MnNbSe3 [P21/m, #11] by HISS → calculated band gap 0.0 eV
CHN5O3 [Cc, #9] by HISS+SOC → calculated smallest direct gap 5.191 eV
Ni4Ru3Al [Pmmm, #47], biaxial ε∥ = -0.75%, (001) plane by PET-OMAD-S (machine-learned potential) → energy relative to the unstrained cell 1.448 meV/atom, mean in-plane stress, positive in tension -2.644 GPa
C2H8FN4O4P [Cc, #9], under uniaxial strain of -0.8% in the [001] direction by DD-r2SCANH → calculated band gap 9.3 eV
Rb3NbO4 [I-42m, #121], biaxial ε∥ = +4.5%, (100) plane by SCAN+rVV10 → electron effective mass 0.60 m_e
HfPd2In [P4/mmm, #123], under uniaxial strain of +0.75% in the [100] direction by LDA → density of states within about 0.2 eV of the Fermi level 0.507 states/eV per atom, mean Fermi velocity 4.056 10⁵ m/s, energy relative to the unstrained cell 0.268 meV/atom, uniaxial stress, positive in tension 0.566 GPa
Ca2Lu3ScO8 [Cm] by r2SCANh → calculated band gap 4.3 eV
Pd2CuSn [P4/mmm] by LDA → elastic Debye temperature 310.9 K
InAlP2 [P-4m2] by r2SCAN → volume 23 Å³/atom
Rh4AuSn3 [P4/mmm, #123] by PET-OMat-S (machine-learned potential) → bulk modulus 154 GPa
ScMn2Zn4 [I4/mmm, #139] by PBEsol (remark: not the ground state) → density of states within about 0.2 eV of the Fermi level 0.786 states/eV per atom, spin polarisation near the Fermi level -17.44 %, shear modulus (Hill average) 59.16 GPa, Young's modulus (Hill average) 145.4 GPa, elastic constant C11 178.9 GPa, elastic constant C12 77.89 GPa
TaCuGa2 [P4/mmm, #123] by TM → density of states within about 0.2 eV of the Fermi level 0.220 states/eV per atom, mean Fermi velocity 7.575 10⁵ m/s